Simulation summary

When the reaction NH3* + F* → NH2* + HF* on Ru(0001) precovered with 5.9 N per nm² (cell cross-section 1.02 nm^2) is calculated with rev-vdW-DF2, the N-H bond length in the transition state (breaking bond) is 1.82 Å, the dTS(H-F), forming bond is 0.98 Å, the ν‡ (magnitude of the imaginary frequency, fixed slab) is 224 cm⁻¹, the net Bader charge of the adsorbate at the transition state is -0.38 e and the ΔZPE‡ (forward) is -0.11 eV.
When the elementary step acac* + N₂H₄* -> Hacac* + NH₂NH* on the Mo(321) surface (Hacac: acetylacetone (enol), acac: acetylacetonate) is calculated with rev-vdW-DF2, the N-H bond length in the transition state (breaking bond) is 1.43 Å, the dTS(O-H), forming bond is 1.18 Å, the ν‡ (magnitude of the imaginary frequency, fixed slab) is 897 cm⁻¹, the net Bader charge of the adsorbate at the transition state is -1.65 e and the ΔZPE‡ (forward) is -0.15 eV.
When the surface reaction Ta(NH₂)Cl₃(ads) → Ta(HCl)(NH)Cl₂(ads) on N-terminated ε-TaN(101̄1) is calculated with rev-vdW-DF2, the N-H bond length in the transition state (breaking bond) is 1.74 Å, the dTS(Cl-H), forming bond is 1.37 Å, the ν‡ (magnitude of the imaginary frequency, fixed slab) is 123 cm⁻¹, the net Bader charge of the adsorbate at the transition state is -0.44 e and the ΔZPE‡ (forward) is -0.18 eV.
We ran rev-vdW-DF2 on bond cleavage in CNH* yielding CN* and H* on the Mo/N-terminated (001) facet of β-phase Mo₂N and found that its N-H bond length in the transition state (breaking bond) is 1.50 Å, its ν‡ (magnitude of the imaginary frequency, fixed slab) is 1130 cm⁻¹, its net Bader charge of the adsorbate at the transition state is -1.20 e and its ΔZPE‡ (forward) is -0.16 eV.
We ran rev-vdW-DF2 on NH₂* → NH* + H* on N/Ti-terminated TiN(100) and found that its N-H bond length in the transition state (breaking bond) is 1.49 Å, its ν‡ (magnitude of the imaginary frequency, fixed slab) is 1201 cm⁻¹, its net Bader charge of the adsorbate at the transition state is -0.48 e and its ΔZPE‡ (forward) is -0.13 eV.